r2SCAN+rVV10 run on Pt(MeCp)Me3 adsorbed on bare Si(100), with buckled dimers (p(2×2)), non-dissociative adsorption, θ = 0.85 nm⁻² (remark: partly dissociated, with a bond stretched by over 18%; at best metastable, as a reacted form is lower in r2SCAN+rVV10) finished: closest bonding distance of adsorbate Pt to surface Si = 2.45 Å, closest bonding distance of adsorbate C to surface Si = 1.94 Å, largest change in Pt-C bond length on adsorption = 2.258 Å, largest change in d(C–C) from the free to the adsorbed molecule = 0.083 Å, largest change in C-H bond length on adsorption = 0.031 Å
rev-vdW-DF2 run on adsorbed Pt(CO) on the Si-terminated (011) facet of PtSi (axes chosen so that b < a < c) finished: shortest interfacial Pt–Si bond, adsorbate Pt to surface Si = 2.33 Å, shortest bond from adsorbate Pt to surface Pt = 2.76 Å, d_Pt–C of the adsorbed species = 1.88 Å, d_C–O of the adsorbed species = 1.15 Å